Computed values

When the reaction [C4H9S]* + MoCp2H2 → H* + [C4H9S]MoH(C5H5)2 (MoCp2H2 = bis(cyclopentadienyl)dihydridomolybdenum) at a full inhibitor layer of butanethiol (bound by BuSH → C4H9S* + ½ H2; 6.1 per nm²), less one molecule per cell, on W (110), bare (1.48 nm² cell) is calculated with optB88-vdW//r²SCAN+rVV10 (remark: not checked against measurements; other bonds change too; the reference layer relaxed to a lower form), the reaction energy from the separated reactants to the adsorbed products is 1.51 eV and the reaction energy from the separated reactants to the separated products is 1.72 eV.
When the reaction Cl* + HfCp(NMe2)3 → NMe2* + Hf(C5H5)Cl(NMe2)2 (HfCp(NMe2)3 = (cyclopentadienyl)tris(dimethylamido)hafnium) on chlorinated monoclinic HfO2(-111), with 2.3 terminal Cl and 6.9 bridging Cl per nm² (1.31 nm² cell, gas at 10 Pa) is calculated with transition-state theory on optB88-vdW//r²SCAN+rVV10 (remark: r2SCAN+rVV10 missed its lab check on sticking probabilities; includes the strain of a crowded layer), the log10 of the net turnover frequency in s⁻¹ at 150 °C, neglecting competing reactions is -16.2, the log10 of the net turnover frequency in s⁻¹ at 250 °C, neglecting competing reactions is -13.9, the log10 of the net turnover frequency in s⁻¹ at 350 °C, neglecting competing reactions is -12.3 and the log10 of the net turnover frequency in s⁻¹ at 450 °C, neglecting competing reactions is -11.2.
When the reaction Mo(CO)6 → Mo(CO)5* + CO* at a full inhibitor layer of hexafluoroacetylacetone (enol) (bound by Hhfac → C5HO2F6* + ½ H2; 2.8 per nm²) on pristine (100) surface of TiN (1.78 nm² cell) is calculated with optB88-vdW//r²SCAN+rVV10 (remark: not checked against measurements; from a constrained structure, not a true saddle), the saddle-point energy relative to the isolated reactants is 4.53 eV and the ΔE_TS, inhibited minus uninhibited surface, each at its best site is 5.35 eV.
When the reaction [C6H6N]* + Si(NCO)4 → NCO* + [C6H6N]Si(NCO)3 at a full inhibitor layer of aniline (bound by aniline → C6H6N* + ½ H2; 5.4 per nm²), less one molecule per cell, on Cu (111), bare (1.48 nm² cell) is calculated with rev-vdW-DF2//r²SCAN+rVV10 (remark: not checked against measurements), the reaction energy from the separated reactants to the adsorbed products is -0.68 eV and the reaction energy from the separated reactants to the separated products is -0.16 eV.
We ran transition-state theory on ωB97M-V//r²SCAN+rVV10 on the reaction N-H* + Al(iBu)3 → N-Al(iBu)2* + isobutane (Al(iBu)3 = triisobutylaluminium) on non-crystalline Si3N4 with 4.3 surface NH2 and 4.3 surface NH per square nanometer (2.33 nm² cell, gas at 10 Pa) (remark: not checked against measurements; its edge-sharing tetrahedra may be unusually reactive; one patch of a glass that a learned potential made; the slab has a lower form) and found that its Arrhenius activation energy for desorption of the gaseous product at 250 °C is 0.37 eV and its base-10 logarithm of the product desorption rate constant in s⁻¹ at 250 °C is 11.7.
We ran optB88-vdW//r²SCAN+rVV10 on the reaction Hf(NMe2)4 → C8H23HfN4* + H* (by C-H scission; Hf(NMe2)4 = tetrakis(dimethylamido)hafnium) at a full inhibitor layer of 1-octanethiol (bound by OctSH → C8H17S* + ½ H2; 5.7 per nm²), less one molecule per cell, on Ru (0001), bare (1.57 nm² cell) (remark: not checked against measurements; from a constrained structure, not a true saddle; the reference layer relaxed to a lower form) and found that its saddle-point energy relative to the isolated reactants is 2.59 eV, its activation barrier from the adsorbed state is 3.43 eV and its ΔE_TS, inhibited minus uninhibited surface, each at its best site is 5.32 eV.
When the reaction [C6H6N]* + HfCl4 → Cl* + [C6H6N]HfCl3 at a full inhibitor layer of aniline (bound by aniline → C6H6N* + H*; 2.7 per nm²) on pristine amorphous Al2O3 (1.11 nm² cell, gas at 10 Pa) is calculated with transition-state theory on HSE06-D3(BJ)//r²SCAN+rVV10 (remark: not checked against measurements; from a constrained structure, not a true saddle; one patch of a glass that a learned potential made; the products lie above the transition state; with estimated vibrations), the Arrhenius activation energy E_a with the adsorbed state as initial state, T = 250 °C is 0.80 eV, the decadic logarithm of the rate coefficient in s⁻¹ for reaction out of the adsorbed state at 250 °C is 5.4 and the log10 of the reactive sticking coefficient at 250 °C is -2.1.
We ran transition-state theory on HSE06-D3(BJ)//r²SCAN+rVV10 on H2 adsorbed on amorphous WO3 with 4.1 OH per nm² (a model of tungsten's native oxide), carrying the product of O-H* + Ru(acac)2(CO)2 → O-Ru(acac)(CO)2* + Hacac (1.46 nm² cell, gas at 10 Pa) (remark: not checked against measurements; one patch of a glass that a learned potential made; the precursor's own reaction is doubtful) and found that its lg θ_eq for molecular adsorption at 250 °C, with no reactions considered is -7.3.
When the reaction Si-H* + Ru(acac)2(CO)2 → Si-Ru(acac)(CO)2* + Hacac (Ru(acac)2(CO)2 = bis(acetylacetonato)dicarbonylruthenium) on H-passivated Si(100)-2×1 with each dimer atom bonded to one H (2.36 nm² cell) is calculated with ωB97M-V//r²SCAN+rVV10 (remark: r2SCAN+rVV10 missed its lab check on barriers; the saddle may be that of another motion), the activation barrier from the adsorbed state is 1.56 eV and the saddle-point energy relative to the isolated reactants is 0.87 eV.
When the reaction MoCp2H2 → MoH(C5H5)2* + H* (MoCp2H2 = bis(cyclopentadienyl)dihydridomolybdenum) at a full inhibitor layer of acetic acid (bound by AcOH → C2H3O* + O* + ½ H2; 3.9 per nm²) on bare Mo(110) (1.54 nm² cell, gas at 10 Pa) is calculated with transition-state theory on optB88-vdW//r²SCAN+rVV10 (remark: not checked against measurements; a higher saddle may lie on the way; a spectator ligand has slipped on or left its metal; with estimated vibrations), the Arrhenius activation energy E_a with the adsorbed state as initial state, T = 250 °C is 0.62 eV and the decadic logarithm of the rate coefficient in s⁻¹ for reaction out of the adsorbed state at 250 °C is 5.7.
When the reaction Mo(cht)(CO)3 → MoC10H8O3* (in which its C bonds to the surface's N; Mo(cht)(CO)3 = tricarbonyl(cycloheptatriene)molybdenum) on pristine cubic TaN(100), distorted (1.54 nm² cell, gas at 10 Pa) is calculated with transition-state theory on optB88-vdW//r²SCAN+rVV10 (remark: r2SCAN+rVV10 missed its lab check on sticking probabilities; a structure isn't fully relaxed; its electronic state is in doubt; the adsorbed molecule has a nearly broken bond; the ideal slab's distortion is peculiar to this cell; the product can fall back, so it assumes a further step that takes 1 s; with estimated vibrations), the log10 of the net turnover frequency in s⁻¹ at 150 °C, neglecting competing reactions is -6.7, the log10 of the net turnover frequency in s⁻¹ at 250 °C, neglecting competing reactions is -2.9, the log10 of the net turnover frequency in s⁻¹ at 350 °C, neglecting competing reactions is -1.7 and the log10 of the net turnover frequency in s⁻¹ at 450 °C, neglecting competing reactions is -1.5.
We ran transition-state theory on r²SCAN+rVV10 on MoO2Cl2 adsorbed on a full inhibitor layer of aniline (bound by aniline → C6H6N* + H*; 3.6 per nm²) on clean CoSi2(111) terminated by a Si-Co-Si trilayer (1.10 nm² cell) (remark: not checked against measurements; with estimated vibrations) and found that its Arrhenius activation energy of molecular desorption at 400 °C is 0.46 eV, its log10 of the prefactor of molecular desorption in s⁻¹ at 400 °C is 16.4, its log10 of the rate constant for non-dissociative desorption in s⁻¹ at 250 °C is 12.0 and its log10 of the rate constant for non-dissociative desorption in s⁻¹ at 400 °C is 13.0.
We ran transition-state theory on r²SCAN+rVV10 on the reaction O-H* + Ru(EtCp)2 → O-Ru(EtCp)* + EtCpH (Ru(EtCp)2 = bis(ethylcyclopentadienyl)ruthenium) at a full inhibitor layer of bis(dimethylamino)dimethylsilane (bound by SiMe2(NMe2)2 + H* → SiC4H12N* + C2H7N; 2.1 per nm²), less one molecule per cell, on amorphous SiO2 with 4.1 OH/nm² (1.45 nm² cell, gas at 10 Pa) (remark: not checked against measurements; one patch of a glass that a learned potential made; the reference layer relaxed to a lower form; the slab has a lower form; with estimated vibrations) and found that its base-10 logarithm of the product desorption rate constant in s⁻¹ at 250 °C is 6.3 and its log10 of the reactive sticking coefficient at 250 °C is -20.7.
When H2 adsorbed on a full inhibitor layer of butanethiol (bound by BuSH → C4H9S* + H*; 5.1 per nm²) on clean C54-TiSi2(001) (1.57 nm² cell) is calculated with r²SCAN+rVV10 (remark: the slab has a lower form), the shortest H_mol···H_surf contact is 2.70 angstrom and the Bader charge of the adsorbate is 0.00 e.
We ran transition-state theory on rev-vdW-DF2//r²SCAN+rVV10 (no better than guessing on published processes) on the initial uptake of dicarbonyl(cyclopentadienyl)(ethyl)ruthenium with no inhibitor on wurtzite CoO(0001) bearing 5.7 bridging OH per square nanometre as a stand-in for cobalt's native oxide, against amorphous SiO2 bearing 4.1 OH per square nanometre (precursor at 10 Pa) (remark: this method missed its lab check on sticking probabilities; first steps on ideal surfaces, not a film's selectivity; one patch of a glass that a learned potential made; the slab has a lower form; this approach missed its lab check on selectivity; this method nearly closes the oxide's gap; uptake on SiO2 is rough) and found that its lg of the uptake rate on surface-oxidised Co relative to that on SiO2, at 150 °C is -5.6, its lg of the uptake rate on surface-oxidised Co relative to that on SiO2, at 250 °C is -4.7 and its lg of the uptake rate on surface-oxidised Co relative to that on SiO2, at 350 °C is -4.1.
We ran rev-vdW-DF2//r²SCAN+rVV10 on the reaction Ge-H* + Ru(tmm)(CO)3 → Ge-Ru(CO)3(tmm·H)* (Ru(tmm)(CO)3 = tricarbonyl(trimethylenemethane)ruthenium) at a full inhibitor layer of (dimethylamino)trimethylsilane (bound by SiMe3(NMe2) + H* → SiC3H9* + C2H7N; 3.3 per nm²) on Si0.5Ge0.5(100), with OH on each dimer's Si and H on its Ge, on alternate sides of the row (1.22 nm² cell) (remark: not checked against measurements; a structure isn't fully relaxed; from a constrained structure, not a true saddle; one random arrangement of the alloy) and found that its saddle-point energy relative to the isolated reactants is 4.29 eV, its activation barrier from the adsorbed state is 4.70 eV and its ΔE_TS, inhibited minus uninhibited surface, each at its best site is 3.26 eV.
When the reaction O-H* + HfCp(OMe)3 → O-Hf(C5H5)(OMe)2* + MeOH (HfCp(OMe)3 = (cyclopentadienyl)trimethoxohafnium) on disordered RuO2 layer on Ru(0001), with 3.8 OH per nm² (a model of ruthenium's native oxide) (1.57 nm² cell, gas at 10 Pa) is calculated with transition-state theory on rev-vdW-DF2//r²SCAN+rVV10 (remark: this method missed its lab check on sticking probabilities; a by-product's leaving isn't counted; a structure isn't fully relaxed; assumes that the by-product leaves before the product settles; includes a change of the surface's moments; includes a rearrangement of the surface; its electronic state is in doubt; no saddle was found; one patch of a glass that a learned potential made; the path is probably at a poor site; with estimated vibrations), the log10 of the net turnover frequency in s⁻¹ at 150 °C, neglecting competing reactions is -0.4, the log10 of the net turnover frequency in s⁻¹ at 250 °C, neglecting competing reactions is 2.0, the log10 of the net turnover frequency in s⁻¹ at 350 °C, neglecting competing reactions is 1.4 and the log10 of the net turnover frequency in s⁻¹ at 450 °C, neglecting competing reactions is 0.9.
We ran transition-state theory on optB88-vdW//r²SCAN+rVV10 on the reaction BuSH → SBu* + H* (by S-H scission; BuSH = butanethiol) on pristine (110) surface of NiAl (0.92 nm² cell, gas at 10 Pa) (remark: r2SCAN+rVV10 missed its lab check on sticking probabilities; an unconfirmed saddle; assumes that the H is carried off; with estimated vibrations) and found that its log10 of the net turnover frequency in s⁻¹ at 150 °C, neglecting competing reactions is 4.4, its log10 of the net turnover frequency in s⁻¹ at 250 °C, neglecting competing reactions is 4.2, its log10 of the net turnover frequency in s⁻¹ at 350 °C, neglecting competing reactions is 3.7 and its log10 of the net turnover frequency in s⁻¹ at 450 °C, neglecting competing reactions is 3.2.
We ran optB88-vdW//r²SCAN+rVV10 on MoO2Cl2 adsorbed on a full inhibitor layer of butanethiol (bound by BuSH → C4H9S* + ½ H2; 7.0 per nm²), less one molecule per cell, on Rh (111), bare (0.99 nm² cell) (remark: not checked against measurements; its electronic state is in doubt; r2SCAN+rVV10's magnetism here may be an artefact; the reference layer relaxed to a lower form) and found that its energy of molecular adsorption, with negative values meaning bound is -0.81 eV.
When H2 adsorbed on amorphous Ta2O5 with 4.7 OH per nm², carrying the product of O-H* + Ru(acac)3 → O-Ru(acac)2* + Hacac (1.27 nm² cell) is calculated with optB88-vdW//r²SCAN+rVV10 (remark: not checked against measurements; a structure isn't fully relaxed; one patch of a glass that a learned potential made; the slab has a lower form), the energy of molecular adsorption, with negative values meaning bound is -0.63 eV.